PF3 (Ama2), -0.75% isotropic strain within the (100) plane by HSE06+D3 => atomic volume 18 A^3/atom
Pb3SnMgTe5 (R3m), -1% uniaxial strain along [11-20] by DFT-r2SCAN => atomic volume 33 A^3/atom
YRu (P6_3/mmc) by DFT-HSE06 => wavenumber of the lowest-lying optical phonon at the Brillouin zone centre (negative if imaginary) 81.19 cm^-1
Ag2MnGaSe4 (Ama2) by TM (remark: doubtful: it includes the strain energy of another functional's geometry) => formation enthalpy -0.2 eV atom⁻¹
Sn6Te5Se (C2/m) by DFT (LDA) => atomic volume 30 A^3/atom
TiAgZn2 (Fm-3m) by DFT-r2SCAN => C44 77.45 GPa, Poisson's ratio (Voigt–Reuss–Hill average) 0.327, aggregate compressional wave velocity VP 4.800 km s⁻¹, transverse elastic wave velocity in the polycrystal 2.435 km s⁻¹, ΘD (elastic) 328.3 K
Cu5Cd2Al (I4/mmm) by DFT-r2SCAN => mean density of states in a window of roughly ±0.2 eV centred on EF 0.230 states/eV per atom, G_Hill 44.70 GPa, Young's modulus (Voigt–Reuss–Hill average) 119.3 GPa, C11 199.8 GPa, C12 47.46 GPa, C13 111.1 GPa
Mn4SnC2As (P-6m2), on the lattice of Mn4GeC2As by DFT-r2SCAN (remark: doubtful) => element-resolved orbital moment for the most magnetic element 0.008 μ_B
La2YCu3O6 (C2/m), +1.5% biaxial strain in the (001) plane by DFT (LDA) (remark: doubtful) => effective mass of electrons 0.65 m_e
Sc5AgS8 (F-43m) by DFT-PBEsol => formation enthalpy -1.7 eV atom⁻¹
Au2In2Sn (P3m1) by DFT-r2SCAN => mean density of states in a window of roughly ±0.2 eV centred on EF 0.389 states/eV per atom
CuAg3Cd2Ge2S2Te6 (P1), at 4 GPa by DFT-HSE06 => a-axis length 7.279 Å, b 7.340 Å, unit-cell parameter c 8.423 Å, volumetric mass density 6.156 g cm⁻³, average distance from each atom to its closest neighbor 2.441 Å, distance from cadmium to the closest atom in its first coordination shell 2.590 Å
MnIr3 (I4/mmm), ferromagnetic alignment by DFT-PBEsol => net spin moment 0.5 Bohr magnetons per atom
Hf6CO2 (P-31m) by DFT-HSE06 => mean density of states in a window of roughly ±0.2 eV centred on EF 0.542 states/eV per atom, G_Hill 77.31 GPa, Young's modulus (Voigt–Reuss–Hill average) 202.7 GPa, C11 305.5 GPa, C12 118.5 GPa, C13 110.4 GPa
YAu2SnAl (P4/nmm), on the lattice of YAu2GaAl by LAK (remark: doubtful) => mean density of states in a window of roughly ±0.2 eV centred on EF 0.262 states/eV per atom
Pt5InAl4 (P4/mmm) by PET-OMAD-S (machine-learned potential) (remark: doubtful: the cell is unstable against strain in DFT) => C44 4.64 GPa, Poisson's ratio (Voigt–Reuss–Hill average) 0.449